| crystal | space group | theory | result |
|---|---|---|---|
| benjaminite (Ag3Bi7S12) | - | r²SCAN | electron DOS effective mass 0.63 mₑ; effective density of states in the conduction band at 300 K 1.2e+19 cm⁻³; ΔE to next CB 0.02 eV; hole effective mass 0.59 mₑ; hole DOS mass mdh 0.52 mₑ; effective density of states in the valence band at 300 K 9.4e+18 cm⁻³ |
| tetragonal NbNi3Ga2 | No. 123 | r²SCAN | average Nb Bader charge 0.88 e; average Ni Bader charge -0.50 e; average Ga Bader charge 0.32 e |
| tetragonal Ti2MnPt2CuGa2 | No. 115 | r²SCAN | theoretical bandgap energy 0.00 eV |
| rhombohedral Cs4Y3UTe8 | No. 166 | r2SCAN+rVV10 | formation enthalpy -1.57 eV per atom |
| Sc12Fe6Sn | Im-3 | r²SCAN | average Bader volume of Sc 14.5 Å3; average Bader volume of Fe 26.0 Å3; average Bader volume of Sn 42.7 Å3 |
| monoclinic TaMo9 | No. 11 | r²SCAN | free-carrier plasma frequency 7.01 eV; vF,rms 7.69 ×10⁵ m/s; electrical resistivity times electron MFP 8.09 ×10⁻¹⁶ Ω m²; smallest intraband plasma frequency 6.93 eV; ωp,max 7.10 eV; resistivity × MFP along the best axis 7.74 ×10⁻¹⁶ Ω m² |
| tetragonal Pd12CuIn3 | No. 123 | r²SCAN | average Pd Bader charge -0.24 e; average Cu Bader charge 0.31 e; average In Bader charge 0.85 e |
| cubic Sr6UO8 | No. 225 | r2SCAN+U | convex hull distance ΔE_hull 42 meV per atom; D_calc 5.43 g/cm^3 |
| hexagonal Y3Mg3PtAu2 | No. 189 | r²SCAN | 11 component of the elastic stiffness tensor in Voigt notation 105 GPa; 12 component of the elastic stiffness tensor in Voigt notation 63.9 GPa; 13 component of the elastic stiffness tensor in Voigt notation 73.3 GPa; 33 component of the elastic stiffness tensor in Voigt notation 93.5 GPa; 44 component of the elastic stiffness tensor in Voigt notation 34.4 GPa |
| hexagonal Mn3Al9Si | No. 194 | r²SCAN | n(Mn 3d) per atom summed over filled states 6.1; Mn 3d-band center vs. EF (occupied states) -2.15 eV; n(Al 3p) per atom summed over filled states 2.2; Al 3p-band center vs. EF (occupied states) -4.34 eV; n(Si 3p) per atom summed over filled states 2.9; Si 3p-band center vs. EF (occupied states) -4.93 eV |
| monoclinic BaAg2Se2 | No. 15 | r²SCAN | band gap Eg neglecting spin-orbit coupling (r2SCAN) 1.46 eV |
| Ca2VO4 | I-42d | r2SCAN+U | separation of the two highest valence bands in the VBM spin channel 2.71 eV |
| orthorhombic ordered Ga0.5Al0.5Te | No. 62 | r2SCAN+rVV10 | incompressibility K 27.7 GPa |
| triclinic C2H6BF4N5 | No. 2 | r2SCAN+rVV10 | me* 4.50 mₑ |
| monoclinic Y2Cu2In3 | No. 12 | r²SCAN | free-carrier plasma frequency 3.73 eV; vF,rms 5.70 ×10⁵ m/s; electrical resistivity times electron MFP 21.0 ×10⁻¹⁶ Ω m²; smallest intraband plasma frequency 3.10 eV; ωp,max 4.02 eV; resistivity × MFP along the best axis 17.3 ×10⁻¹⁶ Ω m² |
| hexagonal rubidium manganese bromide | No. 185 | r2SCAN+U+rVV10 | me* 8.90 mₑ |
| cubic La6In2O | No. 225 | r²SCAN | n(La 5d) per atom summed over filled states 2.1; La 5d-band center vs. EF (occupied states) -1.36 eV; n(La 4f) per atom summed over filled states 0.1; La 4f-band center vs. EF (occupied states) -1.31 eV; n(In 5s) per atom summed over filled states 1.2; In 5s-band center vs. EF (occupied states) -5.29 eV |
| tetragonal Zr4MoAu3 | No. 123 | r²SCAN | g(EF) 0.85 per eV per atom |
| tetragonal Fr2SeBr4 | No. 139 | r2SCAN+rVV10 | closest Se–Br contact distance 2.62 Å; closest Fr–Br contact distance 3.72 Å |
| monoclinic NiInZrS3 | No. 11 | r²SCAN | average Bader volume of Ni 11.7 Å3; average Bader volume of In 26.4 Å3; average Bader volume of Zr 12.5 Å3; average Bader volume of S 25.6 Å3 |
| orthorhombic SrCa2Ga2Si2 | No. 71 | r²SCAN | closest Ga–Si contact distance 2.46 Å; closest Ca–Si contact distance 3.12 Å; closest Sr–Ga contact distance 3.32 Å |
| orthorhombic SrYAgSe3 | No. 62 | r2SCAN+rVV10 | me* 0.73 mₑ |
| Ge4Te3Se | R3m | HSE | theoretical min. direct gap 0.48 eV; theoretical energy gap including spin-orbit interaction 0.42 eV; theoretical direct band gap with SOC 0.45 eV |
| triclinic C15H17N3O3 | No. 2 | r2SCAN+rVV10 | n(N 2p) per atom summed over filled states 3.7; mean energy of the filled nitrogen 2p states measured from the valence band edge -4.22 eV |